1. gas-phase dissociation GaMe(NH2)⁻ → GaMe + NH2⁻: ωB97M-V//ωB97X-D3(BJ) (remark: not checked against measurements) reaction energy for dissociation at 0 K 2.56 eV
2. gas-phase dissociation TeCl(NHMe)⁺ → Te(NHMe)⁺ + Cl: ωB97M-V//ωB97X-D3(BJ) (remark: not checked against measurements; a ground state's spin is unsure; spin-contaminated) reaction energy for dissociation at 0 K 2.41 eV
3. gas-phase dissociation Ru(CO)3(CNMe)⁺ → Ru(CO)3⁺ + CNMe, CNMe: methyl isocyanide: ωB97M-V//ωB97X-D3(BJ) (remark: not checked against measurements; far from the other functionals) reaction energy for dissociation at 0 K 2.69 eV
4. gas-phase dissociation AlH2(NEtMe2)⁻ → AlH2⁻ + NEtMe2: ωB97M-V//ωB97X-D3(BJ) (remark: not checked against measurements) reaction energy for dissociation at 0 K 0.41 eV
5. the gas-phase dissociation ZrCl3(NHtBu)⁻ → ZrCl3 + NHtBu⁻: ωB97M-V//ωB97X-D3(BJ) (remark: not checked against measurements) reaction energy for dissociation at 0 K 4.50 eV
6. the gas-phase dissociation HfF4(OH2)⁺ (in loosely held pieces) → HfF3(OH2)⁺ + F: ωB97M-V//ωB97X-D3(BJ) (remark: not checked against measurements; DFT may falsely share the charge between the ion's pieces) reaction energy for dissociation at 0 K 1.17 eV
7. the gas-phase dissociation Hdmamp⁺ → CH2NMe2⁺ + (CH3)2COH, parent molecule: 1-dimethylamino-2-methyl-2-propanol: ωB97M-V//ωB97X-D3(BJ) (remark: not checked against measurements) reaction energy for dissociation at 0 K 1.30 eV
8. gas-phase dissociation SnCl2(NEt2)⁺ (in loosely held pieces) → SnCl(NEt2) + Cl⁺: ωB97M-V//ωB97X-D3(BJ) (remark: not checked against measurements) reaction energy for dissociation at 0 K 9.26 eV